Calculated properties

With r²SCAN, we obtain for Cu2InF6 (space group Pnnm) an E above hull of 88 meV atom⁻¹, a crystal binding energy relative to isolated atoms of 3.79 eV/atom and a ρ_calc of 4.80 g/cm^3.
Calculations on Y2Ti2O5Se2 (space group I4/mmm) with r²SCAN yield a high-frequency dielectric constant ε∞ of 6.86, a phonon contribution to the static permittivity of 36.3, a refractive index of 2.62, a Δn of 0.096, an optical reflectivity at photon energies below Eg of 0.200 and an electronic polarisability of 27.5 Å³ per formula unit.
Calculations on InAl3Sb4 (space group P-43m) with r²SCAN+rVV10 and r²SCAN yield a C11 of 81.3 GPa, a C12 of 41.1 GPa and a C44 of 37.6 GPa.
Calculations on Sn5O2(PO4)2 (space group P-1) with r²SCAN yield a one-dimensional rms displacement of Sn atoms at 298 K of 0.134 Å, a one-dimensional rms displacement of P atoms at 298 K of 0.121 Å and a one-dimensional rms displacement of O atoms at 298 K of 0.143 Å.
Calculations on V4OF11 (space group P1) with r²SCAN+U yield a magnetization M of 0.4 Bohr magnetons per atom.
With r²SCAN, we obtain for LaYS2F2 (space group P4mm) a n (E ⊥ c) of 2.382 and a nc of 2.119.
With r²SCAN + SOC, we obtain for holes in tetragonal BaTiO3 (space group P4mm) a Seebeck coefficient at 900 K and a carrier concentration of 1e+18 cm⁻³ of 763 uV/K, a Seebeck coefficient at 900 K and a carrier concentration of 1e+19 cm⁻³ of 565 uV/K, a Seebeck coefficient at 900 K and a carrier concentration of 1e+20 cm⁻³ of 368 uV/K and a Seebeck coefficient at 900 K and a carrier concentration of 1e+21 cm⁻³ of 178 uV/K.
With r²SCAN, we obtain for Sr4MgFe2O6S2 (space group P-4m2) (at 300 K) a 100 × F_cubic/F_harmonic at classical thermal displacements of 16, a percentage of the inverse lifetime of heat-carrying phonons due to four-phonon collisions of 7 and a coherences' conductivity κC as a percentage of total lattice thermal conductivity of 8.
With r²SCAN, we obtain for Ba2InSbSe5 (space group Cmc21) a n (E ∥ a) of 2.987, a refractive index for polarisation parallel to the b-axis of 2.623 and a nc of 2.669.
Calculations on LaSF (space group P63/mmc) with r²SCAN yield an rms vibrational amplitude of lanthanum in the c direction at 298 K of 0.089 Å, an rms thermal displacement of La atoms normal to the c axis at 298 K of 0.073 Å, an rms vibrational amplitude of sulfur in the c direction at 298 K of 0.085 Å, an rms thermal displacement of S atoms normal to the c axis at 298 K of 0.097 Å, an rms vibrational amplitude of fluorine in the c direction at 298 K of 0.129 Å and an rms thermal displacement of F atoms normal to the c axis at 298 K of 0.085 Å.
With r²SCAN+U, we obtain for V4O9 (space group Pnma) a magnetization M of 0.2 Bohr magnetons per atom.
With r²SCAN+U, we obtain for CoGe(BO3)2 (space group R-3) (at 600 K) a frequency ω at which the normalized cumulative κL reaches 50% of 117 1/cm and a frequency ω at which the normalized cumulative κL reaches 90% of 281 1/cm.